Calculated properties

* silicon (100) (clean p(2×2) asymmetric-dimer starting surface, HF uptake 1.7 nm⁻²), recoil ejection of H from the surface, 3.681 eV primary knock-on atom H, 0.07 Å deeper than the outermost atom, 1 H–Si bond to the slab, directed along the normal toward vacuum, 1.18 nm² cell, 0 K, one simulation: r2SCAN molecular dynamics restoring force on H at 2.14 fs 2.94 eV/Å, restoring force on H at 4.97 fs 2.40 eV/Å, restoring force on H at 9.24 fs 0.79 eV/Å, restoring force on H at 15.36 fs 0.32 eV/Å